Computed values

Formula & Space group & System & Theory & Result \\
\hline
BaMgB2O5 & C2 & La substituting for Ba, 1 in 6 & optB86b-vdW & computed widest gap near the Fermi level 4.329 eV; computed gap between filled and empty levels 0.000 eV \\
rhombohedral Ti-Ru compound Ti$_4$Ru & #166 & (11-20) slab, 4.4 Å thick layer & TM & density of states within about 0.2 eV of the Fermi level 1.674 states/eV per atom \\